Calculated properties

DFT-r2SCAN gives Tl2CuCrS4 (Fddd) a net magnetic moment μ of 0.12 Bohr magnetons per atom. DFT-r2SCAN gives Ti3Ni2Pd3 (Immm) a net magnetic moment μ of 0.00 Bohr magnetons per atom.